The (110) facet of Rb2Te5 (No. 12) (13.5 Å thick film) was studied in r2SCAN, where its electron affinity equals 2.8 eV.
ZnAgSc4 (No. 123) was studied in mBEEF, where its density of states within about 0.2 eV of the Fermi energy equals 1.432 states/eV per atom.
Within PBEsol+DMFT, the (110) facet of Al2Ru3Ta (No. 123) (4.3 Å thick film) is found to have a largest persistent d-electron local moment in the paramagnet of 0.463 μB, an instantaneous d-shell moment (maximum over sites) of 1.549 μB and a ratio of the quasiparticle effective mass to the band mass of 1.284.
The (001) facet of AlNi4 (No. 74) (11.9 Å thick film) was studied in PBEsol, where its magnetization M equals 0.2 μ_B/atom.